{"formula": "aqueous [Ga(C3H2O4)3]³⁻", "case": "octahedral, singlet, ligand bound by 6 carboxyl O; ligand, in any protonation state: malonate", "xc": "B3LYP-D4/C-PCM with no outer waters", "shortest Ga–O bond distance to the ligand's carboxyl O [angstrom]": 1.982, "largest distance from Ga to a coordinated carboxyl O atom [angstrom]": 1.987}
{"formula": "clean (111) surface of Cu2O", "case": "C atom (in C2H5; bonded to 2 H and C, and to O of the surface) of reacted ZnEt2 (split into C2H5Zn (on Cu and O) and C2H5O (with O from the slab, with no bond to the surface)), coverage 0.81 per nm²", "xc": "r2SCAN on r2SCAN+rVV10 geometries", "remark": "another termination may be more stable; the surface is metastable, as it has a lower form; includes a rearrangement of the slab; other products may be lower", "Bader atomic charge q(C) in the electronic ground state [e]": 0.49}
{"formula": "Zn-O bond cleavage in Zn(OH)(H2O)2-OGa(OH)2(H2O) (a cluster model for In, Ga, Zn or Sn oxides such as IGZO or ITO) by HF2⁻ in aqueous solution", "case": "3 further explicit waters, etchant at 1 mol/L, an alternative to the lowest path found, a path on which the metal first binds the new group", "xc": "LC-ωPBE-D3(BJ)/SMD//B3LYP-D4", "remark": "this method missed its lab check; the metal has fewer neighbors than in many solids, so may react far more easily than its film; the metal may hold too few waters; ωB97M-V's barriers on metals are below measured ones; forms with a further bridge, which can be much lower, were left out", "Gibbs free energy barrier at 25 °C (largest rise from the reactants or any preceding minimum) [kJ/mol]": 33.0}
{"formula": "baddeleyite-type HfO2", "case": "La_Hf-F_O associate, charge +1, spin 1/2, on the O site with 3 Hf at a mean 2.08 Å, about C1 symmetry, nucleus: O with 2 Hf at 2.04 to 2.11 Å, 1 O at 2.09 Å and 1 La at 2.35 Å, with the most spin", "xc": "PBEsol on HSE06 geometries", "¹⁷O isotropic hyperfine coupling constant [MHz]": -36.4, "uniaxial hyperfine constant b of the oxygen-17 nucleus (A∥ = a + 2b) [MHz]": -66.6, "CQ(¹⁷O) [MHz]": -6.27, "Voronoi spin population of the atom [electrons]": 0.414}
{"formula": "clean (10-10) surface of AlN", "case": "C atom (in C12H10Co2O6; bonded to H, 2 C and 2 Co) of reacted dicobalt hexacarbonyl tert-butylacetylene (rearranged), coverage 0.59 per nm²", "xc": "r2SCAN on r2SCAN+rVV10 geometries", "remark": "other products may be lower; less sure, as electrons probably drifted into a level that the hole pulls down", "Bader charge of C with the core hole (hole charge included) [e]": -1.18, "increase in the adsorbate's Bader electron population with the core hole (an overestimate of the charge transfer)": 0.30}
{"formula": "Mo3Si", "sg": "Pm-3n", "case": "interstitial Pd", "xc": "RPBE on r2SCAN geometries", "remark": "not checked against measurements", "solution energy of Pd relative to bulk Pd [eV]": 5.56}
{"formula": "2H-WSe2", "sg": "P63/mmc", "case": "Ti on W's site, net spin 1 μB at charge -1 and 0 μB at charge -2", "xc": "DD-r2SCAN", "remark": "an unsure charge correction; such values missed their lab check", "relaxation energy in charge state -1, from the equilibrium geometry of charge state -2 [eV]": 0.02, "SHR in charge state -1, from the geometry of charge state -2": 1.2, "effective phonon frequency ħΩ for charge state -1 in the -1/-2 configuration coordinate diagram [meV]": 16, "relaxation energy in charge state -2, from the equilibrium geometry of charge state -1 [eV]": 0.02, "SHR in charge state -2, from the geometry of charge state -1": 1.2, "effective phonon frequency ħΩ for charge state -2 in the -1/-2 configuration coordinate diagram [meV]": 17}
{"formula": "RuCl(CO)3* + AlH3Cl* → RuHCl(CO)3* + AlH2Cl* step on the (110) surface of RuAl with mixed Al/Ru termination", "xc": "harmonic transition-state theory on optB88-vdW//rev-vdW-DF2", "remark": "the same calculation in rev-vdW-DF2 missed its lab check on barriers; further bonds break past the saddle", "200 °C forward rate constant per site at unit coverages, log10(k/s⁻¹)": 8.0, "300 °C forward rate constant per site at unit coverages, log10(k/s⁻¹)": 9.1, "400 °C forward rate constant per site at unit coverages, log10(k/s⁻¹)": 9.8, "log10 of the reverse rate constant in s⁻¹ at 300 °C, per site at unit coverages": 4.4}
{"formula": "oxygen vacancy close to the interface between SiO2 and the polar faces of 4H-SiC (model 3)", "case": "3.8 Å into the amorphous SiO2 from interface 1, the Si face, (0001), of 4H-SiC against SiO2, at a site bonded to 2 Si, Fermi level at the VBM of 4H-SiC, against O2 molecules", "xc": "HISS", "remark": "one site in one model; includes a wider rearrangement of the stack; the carrier is trapped on other atoms nearby; its rebonding leaves an atom further out short of a bond; not checked against measurements", "defect formation energy in charge state +1 [eV]": 5.01}
{"formula": "breaking of the Si-N bond by OH⁻(aq) in SiN_x modeled as the cluster Si(OH)3-NHSiH3", "case": "2 further explicit waters, etchant at 1 mol/L, associative path", "xc": "PBE0-D3(BJ)/SMD//B3LYP-D4", "remark": "this method missed its lab check", "Gibbs free energy of the reactant complex relative to the separated reactants at 25 °C [kJ/mol]": -21.7, "ΔG of TS1 for Si-O bond formation at 25 °C with respect to the separate reactants [kJ/mol]": 34.6, "G_rel of the 1st intermediate (adduct, T = 25 °C, referenced to separated reactants) [kJ/mol]": 7.7, "G(TS2) − G(separated reactants) for H transfer at 25 °C [kJ/mol]": 32.5, "free energy of intermediate 2 (an adduct) with respect to the isolated reactants at 25 °C [kJ/mol]": 33.9, "ΔG of the product complex vs. separated reactants (25 °C) [kJ/mol]": -45.5}
{"formula": "amorphous ternary oxide containing indium and zinc in a mole ratio of 5 to 1", "case": "O atom (bonded to 3 In and 1 Zn; 3.29 Å from the defect) at an O vacancy (charge +2; the missing O was bonded to 3 In; nearest metals In at 2.3 Å, In at 2.5 Å, In at 3.0 Å, In at 3.6 Å and In at 3.7 Å)", "xc": "HSE06 on r2SCAN geometries", "remark": "such values missed their lab check; a learned potential made the glass; includes a lasting rearrangement of the glass", "¹⁷O NMR quadrupolar coupling parameter C_Q [MHz]": -2.18}
{"formula": "the reaction Al(MeCp)Cl2* → AlCl2* + (MeCp)* on Al-terminated D023-ZrAl3(110)", "xc": "r2SCAN+rVV10//rev-vdW-DF2", "remark": "this method puts whole depositions too far uphill", "reaction energy relative to isolated adsorbed species, without coadsorbate interactions [eV]": 0.20}
{"formula": "3.1 S-for-O substitutions per nm² on initially bare bixbyite Y2O3(111)", "case": "reaction O(surface) + H2S(g) → S(surface) + H2O(g), 1.94 nm² cell", "xc": "r2SCAN+rVV10", "remark": "not checked against measurements", "cumulative average reaction energy up to this coverage, starting from zero [eV]": -0.07, "mean ΔE_rxn from 1.5 nm⁻² up to this coverage [eV]": 0.10}
{"formula": "amorphous ternary oxide containing indium and zinc in a mole ratio of 2 to 1", "case": "In atom (neighbours O at 2.17, 2.18, 2.20, 2.24 and 2.27 Å; H at 1.84 Å; nearest metal In at 3.22 Å; 1.84 Å from the defect) at interstitial H (charge -1; as H on metal; nearest metals In at 1.8 Å, In at 2.0 Å, Zn at 2.9 Å, Zn at 3.1 Å and In at 3.4 Å)", "xc": "r2SCAN meta-GGA", "remark": "such values missed their lab check, which had only other elements; a learned potential made the glass; usually not the lowest form at this charge", "quadrupole coupling constant C_Q of ¹¹⁵In [MHz]": 153, "EFG tensor asymmetry": 0.78}
{"formula": "reaction Ni(iPr-amd)2* → Ni(iPr-amd)* + iPr-amd* on Al/Ni-terminated NiAl(110) precovered with 21.9 Ni per nm²", "case": "1.64 nm² cell, iPr-amd: N,N'-diisopropylacetamidinate", "xc": "harmonic transition-state theory on r2SCAN+rVV10//rev-vdW-DF2", "remark": "the same calculation in rev-vdW-DF2 missed its lab check on clean surfaces' barriers; the barrier may be far too high, as the path may not begin at the reactant's lowest pose; the surface itself rearranges; may include the slab's own magnetism; the program warned about an electronic state; may be too fast, as any rise to the separated fragments isn't counted", "base-10 logarithm of the reactive sticking coefficient at 300 °C": 0.0}
{"formula": "amorphous In-Ga oxide (In:Ga = 1:5)", "case": "H atom (neighbours Ga at 1.83 Å (which has 3 O), In at 1.86 Å (5 O), Ga at 2.11 Å (4 O); nearest O at 2.48 and 2.52 Å) at an O vacancy holding one H (charge -1; as H on metal; the missing O was bonded to 1 In and 2 Ga; nearest metals Ga at 1.3 Å, Ga at 1.8 Å, In at 2.4 Å, Ga at 3.1 Å and Ga at 3.6 Å)", "xc": "HSE06 on r2SCAN geometries", "remark": "such values missed their lab check, which had only other elements; a learned potential made the glass; the structure isn't a minimum in HSE06; it may ionize in a larger cell; metals trap two of the electrons, and in HSE06 such forms are almost never as stable as charge +1", "²H QCC (C_Q) [MHz]": -0.045, "EFG tensor asymmetry": 0.38}
{"formula": "MgZn3Se4", "sg": "P-43m, cubic", "case": "Ge_Zn, an ordered alloy", "xc": "HSE06 hybrid DFT", "highest stable charge state [e]": 2, "lower limit of the stable charge states [e]": 0.00}
{"formula": "clean Ir(111)", "case": "band of the Ir-C stretch of CH2 bonded to C and Ir (2 modes per cell) at the reacting site after the step ZnEt* → Zn* + Et* (earlier: ZnEt2 dissociates at its bond to Et), 1.0 nm² cell", "xc": "rev-vdW-DF2", "remark": "the product may have lower forms", "bond length averaged over the stretching bonds [angstrom]": 2.139}
{"formula": "fluorine substituting for oxygen in amorphous indium gallium zinc oxide (In:Ga:Zn = 2:1:1)", "case": "at an O site originally bonded to In at 2.10 Å, In at 2.17 Å, In at 2.19 Å, In at 2.38 Å", "xc": "HSE06 hybrid DFT", "remark": "a learned potential made the glass; not checked against measurements; one site in one model", "Fermi level, counted upwards from the conduction band minimum, at which the ion takes two electrons and parts into a neutral O vacancy and a distant ion (charge +1) [eV]": 0.57}
{"formula": "O vacancy with added N near the interface of monoclinic HfO2(001) on amorphous SiO2", "case": "2.5 Å into the monoclinic HfO2 from interface 1", "xc": "r2SCAN meta-GGA", "remark": "one site in one model; includes a wider rearrangement of the stack; not checked against measurements", "binding energy (positive if bound) relative to a free N atom (Fermi level at the VBM of monoclinic HfO2) [eV]": 2.67}
{"formula": "tetragonal (P42/nmc) phase of HfO2 doped with La on 6.25% of cation sites, with 1.56% of the O sites vacant for charge compensation", "case": "clamped to the polar phase's (001) plane at 0% biaxial strain, in its own lowest orientation, one quasi-random Hf30La2O63 cell", "xc": "HSE06 on r2SCAN+rVV10 geometries", "remark": "the same calculation in r2SCAN+rVV10 missed its lab check; the tetragonal cell is distorted, and is tetragonal only on average", "energy above the polar Pca2_1 film [meV per formula unit]": 48.6}
{"formula": "reaction SiH2I2* → SiH2I* + I* on Si-terminated PtSi(011) (axes b < a < c) precovered with 4.4 PF3 per nm²", "case": "1.58 nm² cell", "xc": "optB88-vdW//rev-vdW-DF2", "remark": "the same calculation in rev-vdW-DF2 missed its lab check on clean surfaces' barriers; the layer has a lower arrangement that the search missed; the surface itself rearranges; the layer rearranges into a higher form than its reference, and a lower one may exist; the search may have missed a lower arrangement of the layer; it binds differently on the clean surface", "change in transition-state energy from the clean surface, with both energies relative to the gas [eV]": 0.41}
{"formula": "Mo (bcc) grain boundary (Σ3, twist, (110) plane) with Ar solute", "case": "most stable site, one solute atom per 0.84 nm²", "xc": "r2SCAN meta-GGA", "closest Ar-Mo separation at the solute atom [angstrom]": 2.49, "Bader charge on the Ar solute atom [e]": -0.29, "Voronoi volume of the Ar solute [Å³]": 16.8}
{"formula": "bare hexagonal La2O3(0001)", "case": "F atom (in F4S; bonded to S; F-S 1.58 Å) of reacted SF6 (split into F4S (on La) and 2 × F (on La)), coverage 0.83 per nm²", "xc": "r2SCAN ΔSCF on r2SCAN+rVV10 geometries", "remark": "its lab check passed, but had no case like this; other products may be lower; a little less sure, as it converged slowly", "F 1s BE (vs. E_vac of the adsorbate-free surface, one-point calibration to experiment) [eV]": 692.76}